First-principles data

crystal  space group  theory  formation energy from the elements [eV per atom]  experimental value
BaSrPb  Pnma  hybrid DFT (HSE06)  -0.69  -
InTaS₂  P6̄m2  r²SCAN+rVV10  -1.02  -
CsH  Cmcm  r²SCAN+rVV10  -0.28  CsH (NaCl type, Fm-3m): formation enthalpy = -49.9 kJ/mol (298 K)
CaBeZnAs₂  P3m1  DFT (r2SCAN)  -0.74  -
Cs₄PbSbF₃  P3m1  rev-vdW-DF2  -1.95  -
CaCu₂P₂  I4/mmm  r²SCAN+rVV10  -0.66  -
LiInSnTe₄  I4̄  r²SCAN+rVV10  -0.49  -
HgIn₂Se₄  I4̄  HSE06+D3  -0.56  -